optB88-vdW//rev-vdW-DF2 run on elementary step HCOOH* → HCO* + OH* on Mo(321) at an I precoverage of 5.4 nm⁻², A = 1.11 nm² (remark: not checked against measurements; the layer rearranges into a higher form than its reference, and a lower one may exist) finished: reaction energy (each species adsorbed separately) = -1.54 eV
DD-PBE0 on HSE06 geometries run on Si, substitutional Bi complexed with substitutional S, charge 0, spin 1/2, about Cs symmetry, nucleus: Si with 1 S at 2.33 Å and 3 Si at 2.33 to 2.35 Å, with the most spin, mean of 2 alike (remark: probably depends on the cell's size) finished: net spin on the atom (in its Voronoi cell) = 0.096 electrons
DFT-r2SCAN run on Ga1 N1, Sr at the Ga position, charge -1, atom: Ga with 4 N at 1.88 to 1.98 Å, 3.2 Å from the defect finished: Bader charge of Ga (ground state) = 1.60 e, change in the Bader charge of Ga (from the perfect crystal) = -0.01 e
DFT-r2SCAN run on amorphous indium gallium zinc oxide with an atomic ratio of In:Ga:Zn = 2:1:2, O atom (bonded to 1 In and 3 Zn; 3.05 Å from the defect) at interstitial H (charge +1; as a hydroxyl; nearest metals Zn at 2.3 Å, Ga at 2.5 Å, Zn at 2.5 Å, In at 2.7 Å and Ga at 2.9 Å) (remark: not checked against measurements; a learned potential made the glass; without the cell's charged background, about 0.2 eV higher per unit of positive charge; with the core hole its sign may differ) finished: initial-state O 1s binding-energy shift (relative to its element's mean in the defect-free film) = -0.53 eV, initial-state O 1s binding-energy shift (relative to the same atom without the defect) = -0.10 eV
DFT-r2SCAN run on B2 Ta1 (space group P6/mmm, #191), Na at the Ta position (remark: not checked against measurements; the ideal crystal is unstable in this method) finished: solution energy (against bulk Na and bulk Ta) = 0.79 eV
DFT-r2SCAN run on zincblende ZnS (space group F-43m, #216), S vacancy defect, overall spin moment 1 μB when the defect charge is -1, 0 μB when it is -2 (remark: such values missed their lab check) finished: relaxation energy (charge -1, from the geometry of charge -2) = 0.51 eV, Huang Rhys factor (charge -1, from the geometry of charge -2) = 28, effective phonon energy (charge -1, along the -1/-2 configuration coordinate) = 16 meV, relaxation energy (charge -2, from the geometry of charge -1) = 0.54 eV, Huang Rhys factor (charge -2, from the geometry of charge -1) = 25, effective phonon energy (charge -2, along the -1/-2 configuration coordinate) = 20 meV
DFT-HSE06 run on O-site F dopant in amorphous InGaZnO (In/Ga/Zn = 2/1/1), fourfold oxygen site, bonds before substitution 1.86 and 1.88 Å to Ga, 2.10 Å to Zn and 2.14 Å to In, ε_F at the CBM, ½F2 and ½O2 as references (remark: a learned potential made the glass; not checked against measurements; one site in one model; includes a lasting rearrangement of the glass) finished: formation energy (charge +1) = -0.29 eV
r2SCAN+rVV10 on rescaled r2SCAN geometries run on V2N (space group P-31m), interstitial B, most stable site, B taken from B2H6 with release of H2 (remark: not checked against measurements; the lowest interstitial has a host atom off its site, which may take a high barrier to reach; in the undisturbed crystal it would dissolve less, bind to vacancies more strongly and perhaps move faster) finished: solution energy (without zero-point energy) = 0.65 eV, solution energy (with zero-point energy from r2SCAN) = 0.34 eV
optB88-vdW//rev-vdW-DF2 run on SiN(C(CH3)(NCH(CH3)2))(CH(CH3)2) adsorbed on Ni/Si-terminated NiSi(010) (axes b < a < c) (remark: the same calculation in rev-vdW-DF2 missed its lab check; the surface itself rearranges) finished: formation energy (against CH4(g), NH3(g), SiH4(g) and H2(g)) = 4.23 eV
HSE06-D3(BJ)//r2SCAN+rVV10 run on hydroxylated anatase TiO2(001), with 4.7 terminal OH per nm², reaction O-H* + TiF4 → O-TiF3* + HF (first ligand exchange), 1.28 nm² cell (remark: not checked against measurements) finished: adsorption energy before reaction (negative if bound) = -1.05 eV, reaction energy (from the separated reactants to the separated products) = -0.40 eV, reaction energy (from the separated reactants to the separated products, at the best site found) = -0.46 eV, reaction energy (from the separated reactants to the adsorbed products, before desorption) = -0.75 eV, desorption energy of the gaseous product = 0.35 eV
HSE06 on r2SCAN geometries run on amorphous InGaZnO4, H atom (neighbours Ga at 1.63 Å (which has 4 O), In at 2.24 Å (5 O); nearest O at 2.49 and 2.52 Å) at an O vacancy with one H 4.1 Å away (charge -1; as H on metal; the missing O was bonded to 2 Ga and 1 Zn; the metals nearest to the vacant site are In at 2.0 Å, In at 2.1 Å, In at 2.4 Å, Ga at 2.8 Å and Ga at 3.5 Å) (remark: such values missed their lab check, which had only other elements; a learned potential made the glass; it may ionize in a larger cell; metals trap two of the electrons, and in HSE06 such forms are almost never as stable as charge +1) finished: quadrupole coupling C_Q of ²H = 0.049 MHz, field-gradient asymmetry η = 0.26
r2SCAN+rVV10 on r2SCAN geometries run on Mo atom dissolved interstitially in amorphous Y2Si2O7, ε_F = E_g/2, referenced to the VBM (remark: not checked against measurements; a learned potential made the glass) finished: most stable charge state = 3 e